According to PBE0-D3(BJ)//ωB97X-D3(BJ), the gas-phase ligand exchange Ir(acac)(CO)2 + SiH3N(CH3)2 → Ir(N(CH3)2)(CO)2 + SiH3OC(CH3)(CHC(CH3)(O)) (acac: acetylacetonate) (remark: not checked against measurements; a far lower saddle may exist) has an enthalpy of the singlet transition state for step 1 of 2 relative to the separated reactants at 298 K of 39.9 kJ mol⁻¹.